{"compound": "gallium phosphide (GaP)", "system": "vacancy–silicon complex (v_Ga–Si_Ga), charge -1, spin 1/2, about C1 symmetry, nucleus: P with 4 Ga at 2.36 to 2.38 Å, 3.84 Å from the atom with the most spin, the lower in isotropic coupling's size of 2 such", "method": "PBEsol on HSE06 geometries", "remark": "the isotropic part lacks core polarization; in a test radical the isotropic part was over 25% off the all-electron value", "isotropic component of the phosphorus-31 hyperfine tensor [MHz]": 33.2, "b(³¹P) (A∥ = a + 2b) [MHz]": 16.8}